Computed values

Crystal	System	Functional	Remark	Principal ¹⁹³Ir hyperfine value (smallest in size) [MHz]	Principal ¹⁹³Ir hyperfine value (middle in size) [MHz]	Principal ¹⁹³Ir hyperfine value (largest in size) [MHz]
baddeleyite (ZrO2)	Ir at the Zr position (Ir_{Zr}), charge +3, spin 2, about C1 symmetry, nucleus: Ir with 6 O at 1.86 to 2.00 Å, part of the defect and with the most spin	hybrid DFT (HSE06)	transition-metal guests' couplings missed their lab check; much of the isotropic part may be the PAW potential's error; the PAW potential made test molecules' isotropic parts too large; the orbital term is left out, and may be large; the isotropic part lacks core polarization; in a test radical the isotropic part was over 25% off the all-electron value	-54.5	-56.1	-56.6